Task: estimate the optB88-vdW result for WTiTe4 (P-6m2) (remark: doubtful: it includes the strain energy of another functional's geometry).
Answer: ΔEf -0.31 eV atom⁻¹

Q: What does GGA-PBEsol give for In3AlP4 (P3m1)?
A: The ΔEf is -0.27 eV atom⁻¹.

Task: estimate the PET-OMat-S (machine-learned potential) result for LiAuB2Si2 (P-3m1).
Answer: ΔEf 0.18 eV atom⁻¹

Q: What does DFT-LDA give for Hf3W3Zn4 (Amm2) (remark: doubtful: it includes the strain energy of another functional's geometry)?
A: The ΔEf is 0.14 eV atom⁻¹.

Q: What does r²SCAN give for Zr4C3N (Pm-3m)?
A: The ΔEf is -1.34 eV atom⁻¹.

Q: What does MACE-MPA-0 (machine-learned potential) give for LuCo3B2 (P6/mmm)?
A: The ΔEf is -0.53 eV atom⁻¹.

Q: What does PET-MAD-S 1.6 (machine-learned potential) give for ordered Ta0.4Nb0.6N (P-6m2)?
A: The ΔEf is -1.37 eV atom⁻¹.

Task: estimate the PET-OMat-S (machine-learned potential) result for HfZr2TiSi4 (Pm).
Answer: ΔEf -0.85 eV atom⁻¹

Task: estimate the GGA-PBE result for LiSbZr2O6 (C2/m) (remark: doubtful: it includes the strain energy of another functional's geometry).
Answer: ΔEf -2.53 eV atom⁻¹

Task: estimate the MACE-MPA-0 (machine-learned potential) result for ZrGeO4 (C2/m).
Answer: ΔEf -2.59 eV atom⁻¹

Task: estimate the rSCAN result for ordered Ge1.5Si1.5N4 (P-6) (remark: doubtful: it includes the strain energy of another functional's geometry).
Answer: ΔEf -0.69 eV atom⁻¹

Q: What does GGA-PBEsol give for SnCoCu2S4 (Fmm2)?
A: The ΔEf is -0.34 eV atom⁻¹.

Q: What does MACE-MPA-0 (machine-learned potential) give for IrCo (P-3m1)?
A: The ΔEf is 0.09 eV atom⁻¹.

Q: What does LAK give for W2SiGe (C2/m)?
A: The ΔEf is 0.50 eV atom⁻¹.

Task: estimate the revTPSS result for Ba2ZrSnO6 (Fm-3m) (remark: doubtful: it includes the strain energy of another functional's geometry).
Answer: ΔEf -2.89 eV atom⁻¹

Task: estimate the GGA-PBE result for MoW2Ge2Si4 (Cm).
Answer: ΔEf -0.24 eV atom⁻¹

Q: What does PET-OMAD-S (machine-learned potential) give for ZnAgPt6 (P4/mmm)?
A: The ΔEf is -0.15 eV atom⁻¹.

Q: What does DFT-LDA give for ScGa2AlN4 (Cmm2) (remark: doubtful: it includes the strain energy of another functional's geometry)?
A: The ΔEf is -1.12 eV atom⁻¹.

Task: estimate the GGA-PBEsol result for siderite (FeCO3) (R-3c) (spins ferromagnetic).
Answer: ΔEf -1.23 eV atom⁻¹
In experiments on FeCO3 (R-3c), the formation enthalpy is -740.6 kJ/mol (298 K).

Q: What does DFT-LDA give for In2Cu3Ni3 (R-3m) (remark: doubtful: it includes the strain energy of another functional's geometry)?
A: The ΔEf is 0.02 eV atom⁻¹.

Task: estimate the SCAN result for PdPtSi2 (Pm) (remark: doubtful: it includes the strain energy of another functional's geometry).
Answer: ΔEf -0.71 eV atom⁻¹

Task: estimate the rev-vdW-DF2 result for NiPt3S4 (R3m).
Answer: ΔEf -0.33 eV atom⁻¹

Q: What does SevenNet-l3i5 (machine-learned potential) give for Zn2CdMgO4 (Amm2)?
A: The ΔEf is -1.58 eV atom⁻¹.

Q: What does rev-vdW-DF2 give for ReWTe4 (P-6m2)?
A: The ΔEf is 0.09 eV atom⁻¹.